Simulation summary

| compound | space group | method | density of electronic states g(E) within roughly 0.2 eV on either side of the Fermi level [states/eV per atom] |
|---|---|---|---|
| WTiZr2Si4 | Pmm2 | DFT (PBEsol) | 0.445 |